Compound; Space group; Functional; Result
Ti8CoAl2; Immm; r²SCAN; density of electronic states at ε_F 0.72 per eV per atom
perovskite EuNiO3; Pnma; r2SCAN+U; "occupation n_2p per O atom 4.9; occupied O 2p band center relative to the Fermi level -3.04 eV"
Hf3Pt5; P4/mmm; r²SCAN; "elastic tensor component C11 264 GPa; elastic tensor component C12 195 GPa; elastic tensor component C13 142 GPa; elastic tensor component C33 349 GPa; elastic tensor component C44 66.8 GPa; elastic tensor component C66 123 GPa"
Sc2InGe2; P4/mbm; r²SCAN; "imaginary part of the interband dielectric function at 3 eV 20; imaginary part of the interband dielectric function at 5 eV 8.5"
WCoNiRu; Pmmm; r²SCAN; "occupation n_4d per Ru atom 7.4; occupied Ru 4d band center relative to the Fermi level -3.29 eV"
Nb3NiAl2N; Fd-3m; r²SCAN; "occupation n_4d per Nb atom 4.0; occupied Nb 4d band center relative to the Fermi level -2.70 eV; occupation n_3d per Ni atom 8.9; occupied Ni 3d band center relative to the Fermi level -2.26 eV; occupation n_3p per Al atom 2.4; occupied Al 3p band center relative to the Fermi level -3.37 eV"
NiAs-type CrSb; P63/mmc; r²SCAN; N(E_F) with SOC 0.38 per eV per atom
La9Ga4; I4/m; r²SCAN; "elastic tensor component C11 57.1 GPa; elastic tensor component C12 46.8 GPa; elastic tensor component C13 25.8 GPa; elastic tensor component C33 54.2 GPa; elastic tensor component C44 22.4 GPa; elastic tensor component C66 25.3 GPa"